At the LDA level, the ordered Hg0.8Zn0.2Te (1 0 0) surface in I-4m2 (film 9.3 angstroms in thickness) shows a calculated E_gap of 0.74 eV.